Simulation summary

MgO (Fm3̄m, No. 225), vacancy-assisted diffusion of substitutional beryllium on magnesium sites, rock-salt, q = -2 by DFT-HSE06 -> migration barrier (in all three dimensions) 1.91 eV, top of the highest hop in which the guest moves 0.36 eV
In₂O₃, oxygen vacancy hopping, bixbyite, q = +2 by DFT-r2SCAN (remark: not checked against measurements) -> migration barrier (one hop, over the third shortest distance, 2.96 Å) 0.52 eV
InP (F4̄3m, No. 216), vacancy-assisted diffusion of substitutional titanium on indium sites, zinc-blende, q = -2 by DFT-r2SCAN -> migration barrier (in all three dimensions) 1.53 eV, top of the highest hop in which the guest moves 1.28 eV
GaAs, vacancy-assisted diffusion of substitutional germanium on gallium sites, zinc-blende, q = -2 by RPA+ on r2SCAN's orbitals (remark: r2SCAN's gap at that k-point is only 0.18 eV in one structure, and the RPA is unsure at small gaps; r2SCAN's own value at that k-point differs by 0.34 eV from that with the cell's usual sampling, so the defect's levels disperse or its state differs; this method missed its lab check) -> migration barrier (in all three dimensions) 2.38 eV
AlAs, migration of the antimony interstitial, zinc-blende, q = -1 by RPA+ on r2SCAN's orbitals (remark: In r2SCAN a form with the displaced host atom further from the guest, or the host further rearranged, lies up to 0.6 eV below the lowest compact form) -> migration barrier (in all three dimensions) 0.73 eV
ZnTe, migration of the titanium interstitial, zinc-blende, q = +1, unpaired electrons: 3 by RPA+ on HSE06's orbitals (remark: this method missed its lab check) -> migration barrier (in all three dimensions) 1.43 eV
SrTiO₃, migration of the calcium interstitial, tetragonal, q = +2 by RPA+ on HSE06's orbitals (remark: this method missed its lab check) -> migration barrier (in all three dimensions) 1.47 eV
BN, migration of the ruthenium interstitial, zinc-blende, q = +2 by RPA+ on r2SCAN's orbitals (remark: this method missed its lab check) -> migration barrier (in all three dimensions) 3.61 eV